Calculated properties

formula & space group & method & volume [Å³/atom] \\
\hline
CaPbSe2 & P4/mmm & r2SCAN+rVV10 & 27.6 \\
Ba2InGe2 & P4/mbm & r2SCAN meta-GGA & 31.0 \\
PdLi2P4O12 & P-1, no. 2 & r2SCAN meta-GGA & 12.2 \\
RhTl2Br6 & Fm-3m, no. 225 & r2SCAN+rVV10 & 28.5 \\
CuTi2 & Cmcm, no. 63 & r2SCAN meta-GGA & 15.2 \\
Al3Cu3Zr2Sc & Amm2, no. 38 & r2SCAN meta-GGA & 16.5 \\
V2NbAs3 & Pmc21, no. 26 & r2SCAN meta-GGA & 16.4 \\
Ru3Y3Ce & R3m, no. 160 & r2SCAN meta-GGA & 21.9 \\
K2PaU2Se6 & C2/m & r2SCAN+rVV10 & 32.4 \\
In3Au2Ba8 & Cmmm, no. 65 & r2SCAN meta-GGA & 41.6 \\
ZnCdMg30O32 & P4/mmm, no. 123 & r2SCAN meta-GGA & 9.4 \\
Ta3V3Sn2 & Pmm2 & r2SCAN meta-GGA & 17.1 \\